Computed values

| Compound | Theory | Rh-site bond length averaged over the 5 nearest neighbours [angstrom] |
|---|---|---|
| CoSb2-type RhP2 | r²SCAN | 2.441 |